Computed values

[AM05] tetragonal TiNi3 [I4/mmm, No. 139]: density of electronic states g(E) within roughly 0.2 eV on either side of the Fermi level = 0.838 states/eV per atom, mean carrier speed at the Fermi energy = 2.078 10⁵ m/s
[MACE-MPA-0+D3(BJ) (machine-learned potential)] monoclinic Si4SOSe6 [Cm, No. 8]: E_form = -0.69 eV atom⁻¹
[rMS-RPBEl] tetragonal Ca2Ni4CuGe3 [P-4m2, No. 115], neutral Ni antisite on the Ge site (Ni(Ge)) (4-fold site), supercell size: 30 atoms, reference: pure elements (remark: doubtful: it includes the strain energy of another functional's geometry): ΔE_f = 1.56 eV
[DFT-HSE06] Sc5Co4Cu [P4/mmm], (110) surface, 4.3 Å film: density of electronic states g(E) within roughly 0.2 eV on either side of the Fermi level = 0.692 states/eV per atom
[DFT-PBEsol] tetragonal Ti4NiGe3 [I4/mcm, No. 140]: magnetic moment per atom = 0.03 μB per atom
[DFT-HSE06] orthorhombic Mo3CoNi2Si3 [Imm2, No. 44], (100)-oriented surface, 7.4-Å-thick slab: work function φ = 4.84 eV
[DFT-r2SCAN] Pd3In2Sb, (110)-oriented film, around 12 Å in thickness, indices relative to the ordered structure's axes, outermost In exchanged for Tl: work function φ = 4.35 eV
[optB86b-vdW] orthorhombic CaZn2GaAl [Imm2, No. 44], (100)-oriented surface, 12.2-Å-thick slab (remark: doubtful: it includes the strain energy of another functional's geometry): surface energy γ = 1.19 J m⁻²
[rev-vdW-DF2] cubic Sr2MgSn [Fm-3m, No. 225], (110)-oriented surface, 14.2-Å-thick slab: work function φ = 3.18 eV
[AM05] tetragonal ZrPt6Sn [P4/mmm, No. 123], W dopant on a Zr site (W(Zr)), 1 in every 4 substituted: density of electronic states g(E) within roughly 0.4 eV on either side of the Fermi level = 0.463 states/eV per atom
[DFT-PBEsol] SrCaHgAs2 [Cmc21]: E_form = -0.94 eV atom⁻¹
[DFT-r2SCAN] LaAuO [P4/nmm], (101) surface, 14.1 Å film: electron affinity = 3.41 eV